Calculated properties

| Compound | Space group | Functional | Absolute value of eQV_zz/h at the palladium nucleus [MHz] | Highest NQR transition frequency for Pd [MHz] | EFG tensor eigenvalue Vzz for Ga [×10²¹ V/m²] | Gallium electric field gradient (EFG) asymmetry parameter | Absolute value of eQV_zz/h at the gallium nucleus [MHz] | Highest NQR transition frequency for Ga [MHz] |
|---|---|---|---|---|---|---|---|---|
| SrPdGa intermetallic | No. 62 | r2SCAN | 79.2 | 23.6 | 2.09 | 0.33 | 8.64 | 4.40 |